DFT results

LaAgSbF [P4/nmm], -3% uniaxial strain along [001], other dimensions held
functional: MS-B86bl
density of states within about 0.2 eV of the Fermi level: 0.031 states/eV per atom

Sr2TiRuO6 [Fm-3m]
functional: SCAN+rVV10
density of states within about 0.2 eV of the Fermi level: 0.211 states/eV per atom
spin polarisation near the Fermi level: -100 %
largest spin moment on one atom: 1.415 μB

Ru7Mn3 [P3m1], at the lattice parameters of Fe7Mn3
functional: r2SCAN
density of states within about 0.2 eV of the Fermi level: 0.713 states/eV per atom

Ni2Mo2Si3Ge [P4mm]
functional: PBEsol
density of states within about 0.2 eV of the Fermi level: 0.729 states/eV per atom

BaPdBi2 [Cmcm]
functional: WC
density of states within about 0.2 eV of the Fermi level: 0.361 states/eV per atom

Fe5CoRh2 [I4/mmm]
functional: WC
density of states within about 0.2 eV of the Fermi level: 0.692 states/eV per atom
spin polarisation near the Fermi level: -50.00 %
largest spin moment on one atom: 2.909 μB

TaTi2Se4Te2 [P3m1], +1% equibiaxial strain in (0001)
functional: rev-vdW-DF2
remark: doubtful: the average over energy may be far from the value at the Fermi level itself, and can even change the other way
density of states within about 0.2 eV of the Fermi level: 0.840 states/eV per atom

In3GaNSb3 [Pm]
functional: r2SCAN+D3(BJ)
density of states within about 0.2 eV of the Fermi level: 0.111 states/eV per atom

BaLuCuAlO5 [P4mm]
functional: PBEsol
density of states within about 0.2 eV of the Fermi level: 0.084 states/eV per atom

Ni3In2 [P-3m1]
functional: TPSS
density of states within about 0.2 eV of the Fermi level: 0.796 states/eV per atom

Mg2CdSnSe4 [Pmm2]
functional: GAM
density of states within about 0.2 eV of the Fermi level: 0.085 states/eV per atom

Rh3IrAl4 [P4/mmm], at a pressure of 2.5 GPa
functional: vdW-DF-C09
density of states within about 0.2 eV of the Fermi level: 0.299 states/eV per atom